Simulation summary

[scalar-relativistic Hartree-Fock] isolated neutral Hf–Tl atom pair, vs. Ecm, classical scattering on the repulsive part of V(r), lowest state found (remark: not checked against measurements): momentum-transfer cross section (at 100 eV) = 5.89 Å², momentum-transfer cross section (at 300 eV) = 3.80 Å², momentum-transfer cross section (at 1000 eV) = 2.24 Å², momentum-transfer cross section (at 3000 eV) = 1.31 Å²